{"compound": "third saddle point along the reaction path for W–O bond rupture by H2SO4 in water-solvated WO2(OH)-OWO2OH (cluster model for WO3)", "system": "3 further explicit waters, etchant at 1 mol/L, its parts already together, a path on which the metal first binds the new group; at this point: W-O breaks", "method": "ωB97M-V/SMD//B3LYP-D4", "net atomic charge of the tungsten centre from intrinsic atomic orbitals [e]": 2.09, "IAO partial charge of the leaving oxygen atom [e]": -0.72}